Task: estimate the r2SCAN + SOC result for Ba₂SbO₂SBr (P2₁/m, #11).
Answer: valence-band spin splitting Δ_v 0.00 meV, VB spin-splitting coefficient α 0.00 eV Å, magnitude of the conduction-band spin splitting 0.00 meV and spin-splitting strength α in the conduction band 0.00 eV Å

Task: estimate the r2SCAN + SOC result for Sr₇NbSi₂N₉ (P2₁/m, #11).
Answer: valence-band spin splitting Δ_v 0.00 meV, VB spin-splitting coefficient α 0.00 eV Å, magnitude of the conduction-band spin splitting 0.00 meV and spin-splitting strength α in the conduction band 0.00 eV Å

Q: What does r2SCAN + SOC give for Zn(NH₃)₂Se₄ (P2₁, #4)?
A: The valence-band spin splitting Δ_v is 26 meV, the magnitude of the conduction-band spin splitting is 29 meV and the spin-splitting strength α in the conduction band is 0.14 eV Å.

Q: What does r2SCAN + SOC give for lutetium oxyselenide (P3̄m1, #164)?
A: The valence-band spin splitting Δ_v is 0.00 meV, the VB spin-splitting coefficient α is 0.00 eV Å, the magnitude of the conduction-band spin splitting is 0.00 meV and the spin-splitting strength α in the conduction band is 0.00 eV Å.

Task: estimate the r2SCAN + SOC result for LiBa₃TaO₆ (R3̄c, #167).
Answer: valence-band spin splitting Δ_v 0.00 meV, VB spin-splitting coefficient α 0.00 eV Å, magnitude of the conduction-band spin splitting 0.00 meV and spin-splitting strength α in the conduction band 0.00 eV Å

Q: What does r2SCAN + SOC give for Ga₂TeS₂ (Cc, #9)?
A: The valence-band spin splitting Δ_v is 62 meV, the VB spin-splitting coefficient α is 0.64 eV Å, the magnitude of the conduction-band spin splitting is 10 meV and the spin-splitting strength α in the conduction band is 0.27 eV Å.

Q: What does r2SCAN + SOC give for Y₂AlF₉ (P3̄m1, #164)?
A: The valence-band spin splitting Δ_v is 0.00 meV, the VB spin-splitting coefficient α is 0.00 eV Å, the magnitude of the conduction-band spin splitting is 0.00 meV and the spin-splitting strength α in the conduction band is 0.00 eV Å.

Q: What does r2SCAN + SOC give for Cs₂Li₂GeO₄ (P1̄, #2)?
A: The valence-band spin splitting Δ_v is 0.00 meV, the VB spin-splitting coefficient α is 0.00 eV Å, the magnitude of the conduction-band spin splitting is 0.00 meV and the spin-splitting strength α in the conduction band is 0.00 eV Å.

Task: estimate the r2SCAN + SOC result for CsSnSeS₂ (P1̄, #2).
Answer: valence-band spin splitting Δ_v 0.00 meV, VB spin-splitting coefficient α 0.00 eV Å, magnitude of the conduction-band spin splitting 0.00 meV and spin-splitting strength α in the conduction band 0.00 eV Å

Task: estimate the r2SCAN + SOC result for YSc₃O₆ (P2₁/m, #11).
Answer: valence-band spin splitting Δ_v 0.00 meV, VB spin-splitting coefficient α 0.00 eV Å, magnitude of the conduction-band spin splitting 0.00 meV and spin-splitting strength α in the conduction band 0.00 eV Å

Task: estimate the r2SCAN + SOC result for ordered MgTe₀.₅Se₀.₅ (Cm, #8).
Answer: valence-band spin splitting Δ_v 0.00 meV, VB spin-splitting coefficient α 0.11 eV Å and magnitude of the conduction-band spin splitting 0.00 meV

Q: What does r2SCAN + SOC give for C5H5N5O2 (P-1)?
A: The valence-band spin splitting Δ_v is 0.00 meV, the VB spin-splitting coefficient α is 0.00 eV Å, the magnitude of the conduction-band spin splitting is 0.00 meV and the spin-splitting strength α in the conduction band is 0.00 eV Å.